* (001) surface of SnF4, ligand transfer F* + Ga(CH3)3 → CH3* + GaF(CH3)2, which hands CH3 to a top Sn atom (originally bonded to 6 F), 1.65 nm² supercell: r2SCAN+rVV10 C-Sn separation at the saddle point (bond formed in the reaction) 2.99 angstrom, Ga-F separation at the saddle point (bond formed in the reaction) 2.19 angstrom, Ga-C separation at the saddle point (bond broken in the reaction) 2.04 angstrom, F-Sn separation at the saddle point (bond broken in the reaction) 1.93 angstrom, lower-bound estimate of the imaginary harmonic frequency at the transition state 117 cm-1